Calculated properties

Task: estimate the HISS result for interstitial O near the amorphous Al2O3/β-Ga2O3(-201) interface (4.2 Å into the β-Ga2O3 from interface 1, bonded to 2 O at charge +2, bonded to 3 Ga at charge -2) (remark: one site in one model; not converged with the cell's size; the same calculation in HSE06 missed its lab check).
Answer: transition level above valence band of β-Ga2O3 (0/-2) 3.88 eV